## cubic GaN (space group F-43m), shifted (110) antiphase boundary
HSE06 on r²SCAN geometries results
remark: not checked against measurements
fault energy per unit area: 1263 mJ/m²

## a free-standing (011) film of 8 cation layers cut from polar orthorhombic (Pca21) HfO2, polar axis c, with 1 × (O replaced by N on the positive face and H⁺ added on the negative face) per 37 Å² cell
HSE06 on r²SCAN+rVV10 geometries results
remark: not checked against measurements; sensitive to the arrangement of H
vacuum level of the positively polarized surface relative to the negatively polarized surface: 0.34 eV

## amorphous oxide of In and Zn in the atomic ratio 5:1, Zn atom (bonded to 4 O; 2.60 Å from the defect) at an O vacancy (charge 0; the missing O was bonded to 1 In and 2 Zn; nearest metals In at 1.7 Å, Zn at 1.7 Å, Zn at 2.6 Å, In at 3.5 Å and In at 3.6 Å)
r²SCAN results
remark: not checked against measurements; a learned potential made the glass; with the core hole its sign may differ
Zn 1s binding energy shift in the initial-state approximation, relative to the Zn mean in the pristine film: 0.48 eV
ΔEB(Zn 1s, initial state) with respect to the same site in the defect-free cell: 0.57 eV

## amorphous Si3N4, surface groups: 4.3 NH2/nm² + 4.3 NH/nm², tricarbonyl(cycloheptatriene)molybdenum adsorbed, 1.16 nm² surface unit cell, gas-phase pressure of 10 Pa
transition-state theory on rev-vdW-DF2//r²SCAN+rVV10 results
remark: not checked against measurements; one patch of a glass that a learned potential made; the slab has a lower form
lg θeq for molecular adsorption at 250 °C, with no reactions considered: -7.1

## α-cristobalite SiO2(101) slab with a single-silanol surface coverage of 4.9 per nm², ordered monolayer of the silanetriol C11H27NO3Si (O-H* + R-Si(OH)3 → O-Si(OH)2R* + H2O, R = 11-aminoundecyl)
r²SCAN+rVV10 on rev-vdW-DF2 geometries results
remark: not checked against measurements; the silanes aren't cross-linked; a small difference, which magnifies errors
incremental reaction energy per added molecule (2.45 → 4.90 nm⁻², negative if exothermic): -1.6 eV

## H2O2 + SiH(GeH3)2(SiH3) → H2O + SiH(GeH3)2(OSiH3) (in water), 1 mol dm⁻³ in pure water, undissociated forms, no explicit solvent
ωB97M-V/SMD//B3LYP-D4 results
remark: checked against only a few measurements
ΔG at 25 °C: -481.2 kJ mol⁻¹
change in electronic energy on reaction: -496.5 kJ mol⁻¹

## monoclinic HfO2(001) film with TaN(001) top and bottom electrodes, mean line of the regular O atoms 3 to 5.5 Å from the metal in the monoclinic HfO2(001) in a stack
r²SCAN ΔSCF results
remark: one small model of the interface; the stack has a lower, rebuilt form; the oxide's binding energies are probably too high
O 1s binding energy relative to the Fermi level, calibrated to one measured line: 531.67 eV

## a-Ta2O5 with an OH site density of 4.7 sites/nm², reaction O-H* + Ru(tmm)(CO)3 → O-Ru(CO)3(tmm·H)* (Ru(tmm)(CO)3 = tricarbonyl(trimethylenemethane)ruthenium) at a full inhibitor layer of (dimethylamino)trimethylsilane (bound by SiMe3(NMe2) + H* → SiC3H9* + C2H7N; 3.9 per nm²), less one molecule per cell,, 1.27 nm² surface unit cell, gas-phase pressure of 10 Pa
transition-state theory on HSE06-D3(BJ)//r²SCAN+rVV10 results
remark: not checked against measurements; one patch of a glass that a learned potential made; the product can fall back, so it assumes a further step that takes 1 s; the slab has a lower form; with estimated vibrations
common logarithm of the net per-site reaction rate in s⁻¹ at 150 °C, competition from other reactions ignored: -21.9
common logarithm of the net per-site reaction rate in s⁻¹ at 250 °C, competition from other reactions ignored: -20.4
common logarithm of the net per-site reaction rate in s⁻¹ at 350 °C, competition from other reactions ignored: -19.4